DFT results

crystal & system & method & remark & average phonon-defect scattering rate at 2 THz [ns⁻¹] & average phonon-defect scattering rate at 3 THz [ns⁻¹] & average phonon-defect scattering rate at 4 THz [ns⁻¹] & average phonon-defect scattering rate at 6 THz [ns⁻¹] & average phonon-defect scattering rate at 8 THz [ns⁻¹] & average phonon-defect scattering rate at 12 THz [ns⁻¹] \\
\hline
4H-carborundum & substitutional Ba impurity at the Si site, 4H structure, k site of the Si sublattice, defect charge -2, 1e20 defects per cm³, phonon-carrier scattering excluded & PBEsol (partly with r²SCAN force constants) + T-matrix and Boltzmann transport & the same calculation in r2SCAN missed its lab check on dopants that give free carriers; the defect's scattering is probably a little low; from a small supercell, whose images affect the defect strongly & 9.0 & 780 & 96 & 64 & 130 & 130 \\